We ran DFT-HSE06 on Li_{Al} in zinc-blende AlP (F-43m, No. 216) and found that its distance from the Li atom to its nearest neighbour, P (charge +1) is 2.54 Å, its displacement of the Li atom from the lattice site (charge +1) is 0.09 Å, its distance from the Li atom to its nearest neighbour, P (charge 0) is 2.40 Å, its displacement of the Li atom from the lattice site (charge 0) is 0.06 Å, its distance from the Li atom to its nearest neighbour, P (charge -1) is 2.36 Å and its displacement of the Li atom from the lattice site (charge -1) is 0.04 Å.